DFT results

[PBEsol] Sn2Si3C4Ge in Imm2, (010) surface, 6.9 Å film: density of states within about 0.2 eV of the Fermi level = 0.254 states/eV per atom
[optB88-vdW] CrB-type YGe (110), 3.9 Å film: density of states within about 0.2 eV of the Fermi level = 1.138 states/eV per atom